Simulation summary

Calculations on a (100)-oriented ZrNiGe$_{2}$ surface in Pmn2$_{1}$ (5.9 Å slab) with DFT (LDA) yield a N(E) within ~0.2 eV of E$_{F}$ of 0.527 states/eV per atom. With DFT (PBE), we obtain for a (100)-oriented NiAgIn$_{4}$ surface in I422 (13.6 Å slab) a N(E) within ~0.2 eV of E$_{F}$ of 0.485 states/eV per atom. With DFT (PBE), we obtain for a (001) film of Ru2Al3 (about 14 Å thick, with Co for the outermost Al) a N(E) within ~0.2 eV of E$_{F}$ of 0.750 states/eV per atom, a spin polarisation near the Fermi level of -37.49 % and a largest atomic spin magnetic moment of 1.854 μB. With DFT (PBEsol), we obtain for a two-dimensional (2D) nanosheet of niobium diselenide in P6$_{3}$/mmc (1L nanosheet) a N(E) within ~0.2 eV of E$_{F}$ of 0.879 states/eV per atom. With DFT (LDA), we obtain for orthorhombic nickel germanide in Pnma a N(E) within ~0.2 eV of E$_{F}$ of 0.291 states/eV per atom. Calculations on a (100)-oriented Sr$_{3}$Hg$_{2}$ surface in P4/mbm (9.1 Å slab) with r2SCAN+SOC (remark: doubtful) yield a N(E) within ~0.2 eV of E$_{F}$ of 0.778 states/eV per atom. Calculations on a (111)-oriented tantalum surface in Im$\bar{3}$m (12.5 Å slab) with DFT (LDA) yield a N(E) within ~0.2 eV of E$_{F}$ of 1.147 states/eV per atom. With vdW-DF-cx, we obtain for a (100)-oriented LiLaSb$_{2}$ surface in P4/nmm (8.7 Å slab) (remark: doubtful) a N(E) within ~0.2 eV of E$_{F}$ of 0.394 states/eV per atom.